{"formula": "TaHfSi", "sg": "Fmmm", "xc": "DFT (r2SCAN)", "λep": 0.380, "electronic mean free path at T = 300 K [nm]": 5.467}
{"formula": "ordered Zr0.25Ti0.75C", "sg": "Pm-3m", "xc": "DFT-PBEsol", "λep": 0.205, "electronic mean free path at T = 300 K [nm]": 17.47}
{"formula": "LiRuGa2", "sg": "Fm-3m", "xc": "DFT (r2SCAN)", "λep": 0.833, "electronic mean free path at T = 300 K [nm]": 4.159}
{"formula": "WTi3N4", "sg": "Cmm2", "case": "with the lattice vectors of WMo3N4", "xc": "DFT-PBEsol", "λep": 0.478, "electronic mean free path at T = 300 K [nm]": 3.064}